DFT results

With G0W0@r2SCAN (with r2SCAN's spin-orbit coupling added), we obtain for SrZn2As2 [P-3m1] a computed least direct gap by G0W0 with spin-orbit coupling of 1.19 eV and a computed excess of the least direct gap over the band gap by G0W0 with spin-orbit coupling of 0.00 eV.

With r2SCAN, we obtain for the (01-15) surface of Si3Te2O12 [R-3] (remark: may be polar) a surface energy of 1.34 J/m².

Calculations on the (011) surface of Cs2WO4 [Pnma] with r2SCAN+rVV10 yield a surface energy of 0.36 J/m².

With r2SCAN, we obtain for the (010) facet of CrB-type AlZr a work function of 3.14 eV.

Calculations on the (001) surface of YTiGe [P4/nmm] with PBEsol yield a surface energy of 0.85 J/m².

With r2SCAN, we obtain for GeKO$_{5}$Ta [P2$_{1}$/c] an energy of formation of -2.52 eV per atom.

With r2SCAN+rVV10, we obtain for tin diselenide [P4$_{2}$/nmc] an energy of formation of -0.38 eV per atom. Experiment gives SnSe2 (P-3m1) a formation enthalpy of -124.7 kJ/mol (298 K).

Calculations on Y3Si2 [P63mc] with r2SCAN yield a volume of 24.5 Å³ per atom.

Calculations on As$_{2}$KPa [R$\bar{3}$m] with r2SCAN+rVV10 yield a net moment of 0.00 μB per atom.

Calculations on Ba$_{3}$Bi$_{12}$La$_{13}$ [R3] with r2SCAN+rVV10 yield a volume of 35.5 Å³ per atom.

Calculations on Cl$_{2}$O$_{3}$Si$_{2}$ [R$\bar{3}$] (start: r²SCAN) with GW (G0W0@r2SCAN) yield a computed band gap of 9.52 eV.

With r2SCAN, we obtain for CuLiMgSe$_{2}$ [P3m1] a volume of 18.0 Å³ per atom.

Calculations on the (110) facet of LaNiRu [Imma] (nonmagnetic calculation) with PBEsol (remark: perhaps lowered by a distortion) yield a surface energy of 1.60 J/m².

With r2SCAN, we obtain for C$_{2}$N$_{3}$Ti$_{6}$ [C2/m] a bulk modulus of 230 GPa.

With r2SCAN, we obtain for Br$_{5}$Cu$_{2}$V [I4/m] a lead of parallel spins over the best other order of 43 meV per magnetic atom.

Calculations on Ir$_{7}$Si$_{4}$ [R$\bar{3}$m] (slab: large) with r2SCAN (remark: −0.68 eV and −0.50 eV on other faces) yield an adsorption energy of H2O by r2SCAN of -0.83 eV.